DFT results

When orthorhombic scandium cobalt iridium boride Sc2Co3Ir3B4 (Cmmm) is calculated with PBEsol, the V/N is 11.5 Å³ per atom. We ran HSE06 on tetragonal indium tin sulfide In2SnS (I-42d) (biaxially strained by -0.75% in the (001) plane) and found that its V/N is 30.8 Å³ per atom.